Formula & Symmetry & Case & Functional & Remark & Result \\
\hline
α-quartz SiO2(0001) with 9.7 geminal silanols per nm² & - & C atom (in a molecule with no bond to the surface; bonded to 2 O and C) of intact adsorbed acetic acid, coverage 0.70 per nm² & r2SCAN ΔSCF on r2SCAN+rVV10 geometries & its lab check passed, but had no case like this; less sure, as electrons probably drifted into a level that the hole pulls down & EB(C 1s) (adsorbate-free surface E_vac = 0, calibrated to one experimental line) 295.60 eV \\
pristine Mo(110) & - & ordered monolayer of the phosphonic acid C7H9O3P (R-PO(OH)2 → RPO3H* + ½ H2, R = benzyl), areal density 3.58 nm⁻², 1-molecule supercell & rev-vdW-DF2 & this kind of calculation missed its lab check; such tilts were far too large & angle between the chain axis and the surface normal 67 deg \\
4H-SiC & P63mc & Mg on Si's site next to O on C's site, 4H polytype, charge +1, spin 1/2, on the hexagonal site of C and the quasi-cubic site of Si, about C1 symmetry, nucleus: Si with 4 C at 1.86 to 1.90 Å, 1.86 Å from the atom with the most spin & r2SCAN on HSE06 geometries & - & ∫(ρ↑ − ρ↓) dV over the atom's Voronoi cell 0.004 electrons \\
anatase TiO2 with 1 Mg for Ti and 2 Sb for Ti in 16 formula units & - & lowest arrangement found, stress-free, space group C2, the ideal anatase cell's axes a ≤ b & PBEsol on r2SCAN+rVV10 geometries & this method missed its lab check & ε∞ along a 6.03; high-frequency relative permittivity ε∞ in the b direction 6.03; high-frequency dielectric constant along c 5.71 \\